Q: What does LDA on r2SCAN+rVV10 geometries give for bulk t-BaTiO3 (P4mm) (at -2% biaxial strain in its (001) plane) (remark: not checked against measurements)?
A: The computed band gap is 1.82 eV.